Simulation summary

Li7ONS in I4mm was studied in r2SCAN+rVV10, where its total magnetic moment per atom equals 0.00 μB/atom.

Within r2SCAN+rVV10, tetragonal TlAg$_5$Se$_3$ in P4/nbm, no. 125 is found to have an E$_f$ of -0.18 eV per atom.

orthorhombic Sm(SeO$_3$)Cl in Pnma, no. 62 was studied in r2SCAN+rVV10, where its modulus of elasticity in shear equals 18 GPa and its Young's modulus (Y) equals 48 GPa.

FeCo3 in P4/mmm was studied in r2SCAN, where its largest atomic magnetic moment equals 3.01 μB, its magnetization equals 2.25 T, its unsigned degree of spin polarisation at E$_F$ equals 64 % and its magnetic energy difference ΔE = E$_{other}$ − E$_{FM}$ (lowest-energy other order) equals 196 meV per magnetic atom.

Within PBE, monoclinic Eu$_2$SiS$_4$ in P2$_1$, no. 4 is found to have a calculated bandgap of 0.16 eV.

Within PBE, monoclinic Rb$_2$Pb$_2$S$_3$ in C2/c, no. 15 is found to have a total magnetic moment per atom of 0.00 μB/atom.

CuAu-type CuGaS$_2$ was studied in r2SCAN, where its crystal density equals 4.42 g/cm³, its decomposition energy ΔE$_d$ (compound minus competing phases) equals 10 meV per atom and its cohesive energy per atom equals 3.86 eV per atom. When CuGaS2 (gallite, I-42d) is measured, the density is 4.35 g/cm³ (calculated from X-ray cell).

Within r2SCAN, tetragonal ThFe$_{12}$ in I4/mmm, no. 139 is found to have a largest atomic magnetic moment of 2.87 μB, a magnetization of 1.99 T, an unsigned degree of spin polarisation at E$_F$ of 38 % and a magnetic energy difference ΔE = E$_{other}$ − E$_{FM}$ (lowest-energy other order) of 210 meV per magnetic atom.